Calculated properties

rev-vdW-DF2//r2SCAN+rVV10 predicts that the reaction Ru(EtCp)2 → C14H17Ru* + H* (by C-H scission; Ru(EtCp)2 = bis(ethylcyclopentadienyl)ruthenium) at a full inhibitor layer of 1,2,4-triazole (bound by triazole → C2H2N3* + ½ H2; 5.4 per nm²), less one molecule per cell, on clean Cu(111) (lateral cell area: 1.48 nm²) (remark: not checked against measurements; an unconfirmed saddle; the inhibitors move aside, over an unknown barrier) has a transition-state energy (relative to the separated reactants) of 1.67 eV, an activation barrier (from the adsorbed state) of 2.34 eV and a shift of the transition-state energy by the inhibitor (inhibited less uninhibited surface, each at its best site) of 1.33 eV.
r2SCAN+rVV10 gives the reaction O-H* + LaCp3 → O-La(C5H5)2* + CpH (LaCp3 = tris(cyclopentadienyl)lanthanum) at a full inhibitor layer of aniline (bound by aniline + OH* → C6H6N* + H2O; 4.2 per nm²) on amorphous HfO₂ surface with an OH density of 6.7 nm⁻² (lateral cell area: 1.19 nm²) (remark: not checked against measurements; a surface atom is drawn up, over an unknown barrier; an unconfirmed saddle; one patch of a glass that a learned potential made) a transition-state energy (relative to the separated reactants) of 1.99 eV, an activation barrier (from the adsorbed state) of 2.94 eV and a shift of the transition-state energy by the inhibitor (inhibited less uninhibited surface, each at its best site) of 3.12 eV.
optB88-vdW//r2SCAN+rVV10 predicts that the reaction [C4H9S]* + Ru(EtCp)2 → EtCp* + [C4H9S]Ru(EtCp) (Ru(EtCp)2 = bis(ethylcyclopentadienyl)ruthenium) at a full inhibitor layer of butanethiol (bound by BuSH → C4H9S* + ½ H2; 6.1 per nm²) on clean W(110) (lateral cell area: 1.48 nm²) (remark: not checked against measurements; an inhibitor lifts off the surface, over an unknown barrier; from a constrained structure, not a true saddle; its electronic state is in doubt) has a transition-state energy (relative to the separated reactants) of 7.59 eV and an activation barrier (from the adsorbed state) of 8.20 eV.
r2SCAN+rVV10 predicts that the reaction Ru(acac)2(CO)2 → C12H13O6Ru* + H* (by C-H scission, with the H going to the surface's N; Ru(acac)2(CO)2 = bis(acetylacetonato)dicarbonylruthenium) at a full inhibitor layer of butanethiol (bound by BuSH → C4H9S* + ½ H2; 5.6 per nm²), less one molecule per cell, on clean TiN (100) facet (lateral cell area: 1.78 nm²) (remark: not checked against measurements; from a constrained structure, not a true saddle; the reference layer relaxed to a lower form) has a transition-state energy (relative to the separated reactants) of 4.18 eV and a shift of the transition-state energy by the inhibitor (inhibited less uninhibited surface, each at its best site) of 6.43 eV.
optB88-vdW//r2SCAN+rVV10 gives the reaction Hf(NMe2)4 → C8H23HfN4* + H* (by C-H scission, on the surface's metal atoms; Hf(NMe2)4 = tetrakis(dimethylamido)hafnium) at a full inhibitor layer of aniline (bound by aniline → C6H6N* + ½ H2; 3.9 per nm²), less one molecule per cell, on pristine cubic TaN(100), distorted (lateral cell area: 1.54 nm²) (remark: not checked against measurements; from a constrained structure, not a true saddle; its electronic state is in doubt; the ideal slab's distortion is peculiar to this cell) a transition-state energy (relative to the separated reactants) of 0.02 eV, an activation barrier (from the adsorbed state) of 1.27 eV and a shift of the transition-state energy by the inhibitor (inhibited less uninhibited surface, each at its best site) of 2.97 eV.
r2SCAN+rVV10 gives the reaction O-H* + Ru(tmm)(CO)3 → O-Ru(CO)3(tmm·H)* (Ru(tmm)(CO)3 = tricarbonyl(trimethylenemethane)ruthenium) at a full inhibitor layer of (dimethylamino)dimethyl(octyl)silane (bound by SiMe2(nOct)(NMe2) + H* → SiC10H23* + C2H7N; 2.8 per nm²) on amorphous SiO₂ surface with an OH density of 4.1 nm⁻² (lateral cell area: 1.45 nm²) (remark: not checked against measurements; from a constrained structure, not a true saddle; one patch of a glass that a learned potential made; the slab has a lower form) a transition-state energy (relative to the separated reactants) of 3.37 eV, an activation barrier (from the adsorbed state) of 4.12 eV and a shift of the transition-state energy by the inhibitor (inhibited less uninhibited surface, each at its best site) of 3.20 eV.
HSE06-D3(BJ)//r2SCAN+rVV10 gives the reaction HfCl4 → HfCl3* + Cl* at a full inhibitor layer of 3-hexyne (bound by hexyne + H* → C6H11*; 2.8 per nm²), less one molecule per cell, on wurtzite CoO(0001) with 5.7 bridging OH per nm² (a model of cobalt's native oxide) (1.40 nm² cell) (remark: not checked against measurements) a transition-state energy (relative to the separated reactants) of -2.93 eV, an activation barrier (from the adsorbed state) of 0.43 eV, a shift of the transition-state energy by the inhibitor (inhibited less uninhibited surface, each at its best site) of 0.03 eV and a reaction energy (from the separated reactants to the adsorbed products) of -3.17 eV.
rev-vdW-DF2//r2SCAN+rVV10 gives the reaction Ru(PhEt)* + H2 → RuH(PhEt·H)* on amorphous MoO3 with 4.1 OH per nm² (a model of molybdenum's native oxide), carrying the product of Ru(PhEt)(Et-chd) → Ru(PhEt)* + Et-chd (lateral cell area: 1.46 nm²) (remark: not checked against measurements; a lower path may exist; an approximate top, which may be no true saddle; one patch of a glass that a learned potential made; the precursor's own reaction is doubtful) a transition-state energy (relative to the separated reactants) of 1.02 eV.
optB88-vdW//r2SCAN+rVV10 predicts that the reaction O-H* + WOCl4 → O-WOCl3* + HCl at a full inhibitor layer of (dimethylamino)trimethylsilane (bound by SiMe3(NMe2) + H* → SiC3H9* + C2H7N; 2.7 per nm²) on amorphous Al₂O₃ surface with an OH density of 7.2 nm⁻² (lateral cell area: 1.11 nm²) (remark: not checked against measurements; one patch of a glass that a learned potential made; the slab has a lower form) has a transition-state energy (relative to the separated reactants) of 0.41 eV, an activation barrier (from the adsorbed state) of 1.29 eV, a shift of the transition-state energy by the inhibitor (inhibited less uninhibited surface, each at its best site) of 1.71 eV, a reaction energy (from the separated reactants to the adsorbed products) of 0.15 eV and a reaction energy (from the separated reactants to the separated products) of 0.18 eV.
r2SCAN+rVV10 predicts that the reaction [C5H14NSi]* + Ta(NtBu)(NMe2)3 → NMe2* + [C5H14NSi]Ta(NtBu)(NMe2)2* (Ta(NtBu)(NMe2)3 = (tert-butylimido)tris(dimethylamido)tantalum) at a full inhibitor layer of (dimethylamino)trimethylsilane (bound by SiMe3(NMe2) → SiC5H14N* + ½ H2; 2.0 per nm²) on bare Mo(110) (1.54 nm² cell) (remark: not checked against measurements; an unconfirmed saddle) has a transition-state energy (relative to the separated reactants) of 1.57 eV and an activation barrier (from the adsorbed state) of 2.24 eV.
r2SCAN+rVV10 gives the reaction Ru(EtCp)2 → C14H17Ru* + H* (by C-H scission; Ru(EtCp)2 = bis(ethylcyclopentadienyl)ruthenium) at a full inhibitor layer of butyltrihydroxysilane (bound by Si(nBu)(OH)3 → SiC4H11O3* + ½ H2; 5.1 per nm²) on clean Ru(0001) (lateral cell area: 1.57 nm²) (remark: not checked against measurements; from a constrained structure, not a true saddle) a transition-state energy (relative to the separated reactants) of 4.30 eV, an activation barrier (from the adsorbed state) of 5.00 eV and a shift of the transition-state energy by the inhibitor (inhibited less uninhibited surface, each at its best site) of 6.59 eV.